Y4AsO4Cl (C2/m) by SevenNet-l3i5 (machine-learned potential) (remark: without LO-TO splitting) → highest zone-center phonon frequency 518 cm-1
GaGe2SbSe5 (P3m1) by LDA → volume 22.1 Å³/atom
hafnium disulfide (P21/c) by LDA → shortest distance from Hf to another atom 2.451 Å
Ni2GeSi (Pmc21), biaxially strained by +2.4% in the (001) plane by PBEsol → longest distance from Ge to its first shell of neighbours 2.435 Å, strain normal to the (001) plane -1.999 %